Formula, Symmetry, System, Method, Result, experiment
GaAlIn4P4As2, C222, -, DFT-PBE, theoretical E_gap 0.50 eV, -
(1 1 0) indium monoantimonide-I surface, -, 11.6 Å film, DFT-r2SCAN, valence band maximum below the vacuum level 4.74 eV, "ionisation energy = 4.77 eV (single crystal, (110) face, photoelectric threshold)"
PtHf4S8TeSe, -, two-dimensional crystal, DFT-PBE, avg. NN distance rNN 2.537 Å; out-of-plane distance between the outermost atoms 3.652 Å; length of lattice vector a 3.685 Å; unit-cell edge length b 31.14 Å; Se–neighbour distance averaged over the 3 closest atoms 2.670 Å; Te–neighbour distance averaged over the 3 closest atoms 2.909 Å, -
Hf2Ti3CN4, R-3m, "Zr substituting for Hf, 16.7% Zr", DFT-r2SCAN, length of lattice vector a 3.114 Å; unit-cell edge length c 37.78 Å; mean dopant-site bond length (CN = 6) 2.271 Å; relative variation of the volume per atom 0.365 %, -
(1 0 0) kesterite ZnAg2SiSe4 surface, -, 9.0 Å film, DFT-PBE, E_vac − E_CBM 4.32 eV, -
B4Sb3As, P-43m, -, DFT-PBEsol, enthalpy of formation 0.31 eV per atom, -
ordered Sb2S0.5Te2.5, P1, "neutral native Sb interstitial, 30-atom cell, from the pure elements", PBE+D3(BJ), E_f 1.48 eV, -
low-cristobalite AlPO4, C2221, -, DFT-PBEsol, bulk modulus K 11 GPa, "AlPO4 (berlinite, P3121): bulk modulus = 29.3 GPa (single crystal, 298 K, adiabatic)"